First-principles data

We ran r2SCAN on r2SCAN+rVV10 geometries on an O atom (bonded to H and P; donating an H bond to O) of intact adsorbed BuPO3H2 on amorphous Al2O3 with 7.2 OH per nm² (coverage 0.45 per nm²) (remark: one small patch, and a learned potential made the glass; the surface is metastable, as it has a lower form) and found that its atoms-in-molecules (AIM) charge on O in the ground state is -1.48 e, its q$_{Bader}$(O) with the core hole (hole charge included) is -0.83 e and its number of electrons gained by the adsorbate on core-hole formation from Bader analysis, which overestimates the charge transfer is 0.15.

We ran r2SCAN on r2SCAN+rVV10 geometries on an O atom (in C4H12NO3Si; bonded to O and Si; accepting an H bond from O) of the adsorbed product of the step O-SiH2(NEt2)* + O3 → O-SiH(NEt2)(OOOH)* (earlier: SiH2(NEt2)2 binds at O-H and loses NEt2 as HNEt2) on α-cristobalite SiO$_2$ (101) with silanol number α$_{OH}$ = 4.9 nm⁻² (single silanols) (coverage 0.61 per nm²) (remark: the product may have lower forms) and found that its atoms-in-molecules (AIM) charge on O in the ground state is -0.86 e.

When a surface O atom (bonded to 3 Hf; 3.9 Å below the adsorbate-free surface's top heavy atom) beside intact adsorbed Ta(NMe2)5 on amorphous HfO$_2$ bearing 6.7 OH groups per square nanometer (coverage 0.84 per nm²) is calculated with r2SCAN on r2SCAN+rVV10 geometries (remark: one small patch, and a learned potential made the glass; a bond of the surface opens), the atoms-in-molecules (AIM) charge on O in the ground state is -1.27 e and the q$_{Bader}$(O) with the core hole (hole charge included) is -0.78 e.